rev-vdW-DF2 run on α-cristobalite SiO2(101) with 4.9 single silanols per nm², band of the bend of CH bonded to two C and Ru (the 3rd highest in wavenumber of 3 such; 5 modes per cell) at the reacting site before the step O-Ru(EtCp)* + N2H4 → O-Ru(NHNH2)* + EtCpH (earlier: Ru(EtCp)(dmpd) binds at O-H and loses dmpd as Hdmpd; dmpd = 2,4-dimethylpentadienyl), 1.6 nm² cell (remark: not checked against measurements) finished: surface-normal component of the infrared intensity per cell = 68 km/mol